Computed values

formula; space group; case; method; remark; result
RhSi15C16; Cm, No. 8; (010) face; r²SCAN; -; surface energy per unit area 2.51 J/m²
Fe3Ba3N5; P-1, No. 2; (1-10) face; r²SCAN; -; surface energy per unit area 0.61 J/m²
Mg3BN3; P63/mmc, No. 194; substitutional La impurity at the Mg site (La_{Mg}); a hydrogen-like model (on r2SCAN's band mass); a hydrogen-like estimate; "min(ET − EV, EC − ET) for the deepest defect level in HSE06 0.07 eV; HSE06 lanthanum donor ionization energy 0.07 eV"
Ge2As2Se5; P-3m1; -; HSE; -; calculated band-gap energy 0.78 eV